compound	symmetry	method	states at the Fermi level [per eV per atom]
V5Ir	Cmmm	DFT-r2SCAN	0.68
tetragonal Rh5UZn2	I4/mmm	DFT-r2SCAN	0.48
tetragonal NiRuV2	P4/mmm	DFT-r2SCAN	0.91
orthorhombic CaIn5Rh2	Immm	DFT-r2SCAN	0.40
monoclinic Mo5W7	C2/m	DFT-r2SCAN	0.41
EuPdPb2	Cmcm	DFT-r2SCAN	0.45
monoclinic Au11BaIn	C2/m	DFT-r2SCAN	0.28
tetragonal BeOs4Ti5	P4/mmm	DFT-r2SCAN	0.15